Q: What does r²SCAN+U give for CuFeHf2O6 in Pc?
A: The energy of formation is -2.79 eV/atom.

Task: estimate the r²SCAN+U+rVV10 result for CrF7Mn in #2.
Answer: energy of formation -2.66 eV/atom

Q: What does DFT (r2SCAN) give for MgN3ScZr in #63?
A: The energy of formation is -1.79 eV/atom.

Q: What does DFT (r2SCAN) give for FeTc3Th2 in #12?
A: The energy of formation is -0.08 eV/atom.

Q: What does DFT (r2SCAN) give for Ga2Ge7 in #164?
A: The energy of formation is 0.02 eV/atom.

Task: estimate the r²SCAN+rVV10 result for Ga3MoO6 in #164.
Answer: energy of formation -1.99 eV/atom

Q: What does HSE06+D3 give for C2CrMgO6 in #2?
A: The energy of formation is -1.94 eV/atom.

Q: What does DFT (r2SCAN) give for BeCo2Zn in #187?
A: The energy of formation is 0.02 eV/atom.

Task: estimate the r²SCAN+rVV10 result for Al2N5PZn2 in #36.
Answer: energy of formation -1.01 eV/atom

Q: What does r²SCAN+rVV10 give for ZrSeF2 in P-1?
A: The energy of formation is -3.10 eV/atom.

Task: estimate the DFT (r2SCAN) result for LiTaWN4 in Pmn21.
Answer: energy of formation -0.84 eV/atom

Task: estimate the DFT (r2SCAN) result for Al4Ir2Mn in #166.
Answer: energy of formation -0.85 eV/atom